DFT results

hydroxylated α-cristobalite SiO₂(101) (single silanols, 4.9 OH/nm²), band of the Si-O stretch of OH bonded to Mg and Si (one mode per cell) at the reacting site after the step Mg-O-H* + Hf(NMe2)4 → Mg-O-Hf(NMe2)3* + HNMe2 (earlier: MgCp2 binds at O-H and loses Cp as CpH, then H2O replaces the grafted group's Cp with OH, releasing CpH), cell area 1.6 nm² | PBEsol (remark: not checked against measurements; the product may have lower forms) | surface-normal component of the infrared intensity per cell 60 km/mol
otherwise H-covered Si(110), band of the symmetric C-H stretch of CH3 bonded to Si (one mode per cell) at the reacting site before the step SiH2CH3* → SiH* + CH4(g) (at two bonded surface atoms (Si-SiH2CH3 and Si-H)), 1.3 nm² cell | r²SCAN+rVV10 (remark: not checked against measurements) | surface-normal component of the infrared intensity per cell 2.7 km/mol
bare Ru(0001), band of the symmetric C-H stretch of CH3 bonded to In (2 modes per cell) at the reacting site after the step InMe3 → InMe2* + Me*, 1.0 nm² cell | PBEsol (remark: not checked against measurements; the product may have lower forms) | surface-normal component of the infrared intensity per cell 10 km/mol
β-Si₃N₄(101̄0) covered with NH₂ (4.5 nm⁻²) and NH (4.5 nm⁻²), band of the Si-N stretch of NH bonded to Hf and Si (one mode per cell) at the reacting site after the step N-H* + Hf(NMe2)4 → N-Hf(NMe2)3* + HNMe2, cell area 1.3 nm² | r²SCAN+rVV10 (remark: not checked against measurements; the product may have lower forms) | surface-normal component of the infrared intensity per cell 120 km/mol
hydroxylated m-HfO₂(1̄11) with 2.3 terminal and 2.3 bridging OH groups per nm², band of the antisymmetric Hf-O stretch of O bonded to three Hf (mixed with the antisymmetric Hf-O stretch of O bonded to two Hf; skeletal bend at Hf bonded to seven O; one mode per cell) at the reacting site after the step (O)2HfCl2* + H2O → (O)2HfCl(OH)* + HCl (earlier: HfCl4 binds at O-H and loses Cl as HCl, then the grafted group loses Cl as HCl to another O-H), cell area 1.3 nm² | rev-vdW-DF2 (remark: not checked against measurements; the product may have lower forms) | surface-normal component of the infrared intensity per cell 210 km/mol
pristine (0001) facet of alpha-Al₂O₃, band of the rock of CH3 bonded to Si (mixed with the antisymmetric Si-C stretch of CH3 bonded to Si; the 2nd highest in wavenumber of 4 such; one mode per cell) at the reacting site after the step SiMe3Cl → SiMe3* + Cl*, cell area 1.4 nm² | PBEsol (remark: not checked against measurements; other bonds also changed, which the equation doesn't show; the product may have lower forms) | surface-normal component of the infrared intensity per cell 0.8 km/mol
amorphous InGaZnO₄ with 6.9 OH/nm², band of the bend of OH bonded to Ga (the lower in wavenumber of 2 such; one mode per cell) at the reacting site after the step O-ZrCl3* + H2O → O-ZrCl2(OH)* + HCl (earlier: ZrCl4 binds at O-H and loses Cl as HCl), cell area 1.2 nm² | rev-vdW-DF2 (remark: not checked against measurements; one small patch, and a learned potential made the glass; other bonds also changed, which the equation doesn't show; the product may have lower forms) | surface-normal component of the infrared intensity per cell 5.2 km/mol
bare Mo(110), band of the antisymmetric Mo-O stretch of O bonded to three Mo (the lower in wavenumber of 2 such; one mode per cell) at the reacting site after the step OMe* → O* + CH3* (earlier: OMe is adsorbed alone), 1.1 nm² cell | rev-vdW-DF2 (remark: not checked against measurements; the product may have lower forms) | surface-normal component of the infrared intensity per cell 0.1 km/mol
Ge(100)-(2×1), with one SH and one H on each dimer, and every SH on the same side of the row, band of the bend of GeH bonded to three Ge (8 modes per cell) at the reacting site before the step S-H* + HfCl4 → S-HfCl3* + HCl, 1.3 nm² cell | rev-vdW-DF2 (remark: not checked against measurements) | surface-normal component of the infrared intensity per cell 1.3 km/mol